Simulation summary

crystal; space group; system; theory; remark; result
orthorhombic TaV2F; Cmcm, orthorhombic; nonmagnetic calculation; DFT-r2SCAN; -; average volume per atom 14.1 Å^3/atom
B1 ScSe; -; -; r2SCAN+rVV10; -; "shear modulus G 47 GPa; elastic modulus 120 GPa"
tetragonal GaPb2Sb; I-42d, tetragonal; -; r2SCAN+rVV10; -; "shear modulus G 17 GPa; elastic modulus 44 GPa"
quaternary Heusler MnCoNiSn; F-43m; (110) surface; RPBE; -; DFT (RPBE) adsorption energy for O* -0.083 eV
CuMg2BS4; I-4; -; DFT-HSE06; -; calculated band-gap energy 3.26 eV
monoclinic Ti2FeRu4RhB2; P2/m, monoclinic; -; DFT-r2SCAN; -; "density ρ 9.13 g/cm³; formation energy ΔEcp relative to the most competing phases -18 meV per atom; E_coh 6.29 eV atom⁻¹; total DOS at the Fermi energy 0.38 per eV per atom"
cubic Ga4AsP3; P-43m, cubic; -; DFT-r2SCAN; -; calculated Eg (direct) 1.57 eV
Ru3Rh; P63/mmc; -; DFT-r2SCAN; -; "density ρ 12.46 g/cm³; formation energy ΔEcp relative to the most competing phases 12 meV per atom; E_coh 6.08 eV atom⁻¹; total DOS at the Fermi energy 0.85 per eV per atom"
trigonal Al15RhW8O48; P312, trigonal; -; DFT-HSE06; -; average volume per atom 9.3 Å^3/atom
tetragonal Sc4SeS4; I4/m, tetragonal; -; DFT-r2SCAN; -; E_form -2.15 eV atom⁻¹
monoclinic Co(C5H3ON4)(N3)·H2O; P21/c, monoclinic; -; r2SCAN+rVV10; the magnetic order is undecided; "maximum magnetic moment on an individual atom 2.53 Bohr magnetons; saturation magnetisation μ_0M_s 0.17 T; ferromagnetic stabilization energy relative to the lowest competing magnetic order -1 meV per magnetic atom"
HfTi2C3; Immm; neutral C vacancy, C-rich; DFT-r2SCAN; -; defect formation enthalpy ΔHf 0.78 eV